Calculated properties

[WC] triclinic bismuth antimonate in P-1, at 5 gigapascals (remark: doubtful: it includes the strain energy of another functional's geometry): enthalpy relative to the P-4m2 structure = -265.7 meV/atom